Simulation summary

formula; space group; case; theory; remark; result
hydrogen-modified NiSi(010) (initially bare, 3.5 adsorbed H/nm², Pnma indexing with b as the smallest lattice constant); -; removal of one surface atom as SiH4(g), lateral cell area of 1.13 nm²; RPBE//r2SCAN+rVV10; "not checked against measurements; an upper bound; the starting surface has a lower form"; lowest removal energy found among the sites, with any ligands supplied by the surface 2.75 eV
GaN (wurtzite), Sc content 25% of all cation sites, adjacent basal planes filled in turn by Sc; -; variable-cell relaxation to zero stress, Ga36Sc12N48 supercell, single-domain state; r2SCAN; the same calculation in r2SCAN+rVV10 missed its lab check; "piezoelectric coefficient d33 3.4 pm/V; piezoelectric coefficient d31 -1.6 pm/V; piezoelectric coefficient d15 -7.1 pm/V; d33,f (clamped film, along c) 2.35 pm/V"
amorphous oxide of In and Ga in the atomic ratio 1:1; -; Ga atom (bonded to 4 O at 1.81 to 1.88 Å), quenched structure 2, no defects; r2SCAN; "such values missed their lab check; a learned potential made the glass"; "C_Q(⁷¹Ga) 14.8 MHz; electric-field-gradient (EFG) asymmetry η 0.46"
Hf(NMe2)4 adsorbed on Si0.5Ge0.5(100)-(2×1), with one H on each dimer atom; -; not dissociated, surface concentration 0.82E14 cm-2; RPA@PBEsol//r2SCAN+rVV10; "not checked against measurements; one random arrangement of the alloy"; adsorbate binding energy E_b (more negative = stronger binding) -0.48 eV
β-Si3N4; P63/m; N on Si's site, charge -2, spin 1/2, about C1 symmetry, nucleus: N with 1 N at 1.42 Å and 2 Si at 1.75 to 1.78 Å, 1.42 Å from the atom with the most spin; DD-PBE0 on HSE06 geometries; -; "isotropic ¹⁴N hfcc 1.49 MHz; ¹⁴N dipolar HFCC A_dip (A∥ = A_iso + 2A_dip) 7.53 MHz; C_Q(¹⁴N) 4.15 MHz; spin-up minus spin-down electron count in the atom's Voronoi cell 0.139 electrons"
V_O defect in the interface region of a-SiO2 on a-InGaZnO4, interface model 2; -; 3.4 Å from interface 2 in a-InGaZnO4, coordinated by 1 Ga, 1 In and 1 Zn; HISS; "one site in one model; shallow levels aren't counted; includes a wider rearrangement of the stack; a lower structure may be missing"; "lowest-formation-energy charge state with the Fermi level at the valence band edge of amorphous InGaZnO4 2 e; most stable charge state when E_F lies at the CBM of a-InGaZnO4 0.00 e"
reaction RhCl(PF3)2(g) + e⁻ → Rh(PF3)2⁺(g) + Cl(g) + 2e⁻; -; -; B2GP-PLYP-D3(BJ)//ωB97X-D3(BJ); not checked against measurements; thermochemical threshold E_th(0 K) 11.26 eV
carbon; Fd-3m, No. 227; B_i; r2SCAN; "the guest may have taken a host atom's site; this charge state isn't settled"; "Bader charge on B for defect charge state q = 0 1.95 e; Bader charge on B for defect charge state q = -1 1.98 e; Bader charge on B for defect charge state q = -2 2.01 e"